Q: What does DFT (r2SCAN) give for an O atom (neighbours Zn at 1.88 Å (which has 4 O), Zn at 1.89 Å (3 O), In at 2.18 Å (6 O); 2.64 Å from the defect) at interstitial H (charge -1; as H on metal; nearest metals Ga at 1.6 Å, Zn at 1.8 Å, Zn at 2.9 Å, Zn at 3.2 Å and Zn at 3.3 Å) in amorphous-phase InGaZnO4 (remark: such values missed their lab check; a learned potential made the glass; the structure isn't a minimum in HSE06; usually not the lowest form at this charge)?
A: The electric quadrupole coupling constant C_Q of the O-17 nucleus is 4.16 MHz and the asymmetry parameter η of the electric field gradient tensor is 0.14.